Simulation summary

1. vertical stack of monolayer SnSe2 (top) and polar monolayer CuBiP2Se6 (bottom), polar layer strained into a √3×√3 on 1×1 coincidence cell at 30° rotation, with both its copper side and its dipole facing SnSe2: rev-vdW-DF2 (remark: not checked against measurements) ECB of SnSe2 on the vacuum scale (zero in the vacuum beneath the polar layer) -5.491 eV